compound, case, functional, remark, result
hydroxylated monoclinic HfO2(001) surface (7.6 bridging OH/nm²), "C atom (in C8H26N4Zr; bonded to 3 H and N; one of 8 alike) of reacted Zr(NMe2)4 (turned into C8H26N4Zr (with H2 from the slab, on O)), coverage 0.95 × 10¹⁴ cm⁻²", HSE06 ΔSCF on r²SCAN+rVV10 geometries, "its lab check passed, but had no case like this; other products may be lower", BE(C 1s) relative to E_vac of the surface prior to adsorption (single-line experimental calibration) 291.34 eV
SiH3(NMe2) adsorbed on α-cristobalite SiO2(101) with 4.9 Si-H per nm², "molecular adsorbate, areal density 0.61 nm⁻²", r²SCAN+rVV10, not checked against measurements, binding energy to the surface (negative if bound) -0.33 eV